compound  symmetry  method  result
S2 Se2 V1 Zr1  P6̄m2  rVV10  formation energy per atom -0.95 eV per atom
AlInB8P6Sb4  Pm  HSE06  smallest first-neighbour distance of antimony 2.197 Å; largest Sb–ligand distance in the first coordination shell 2.254 Å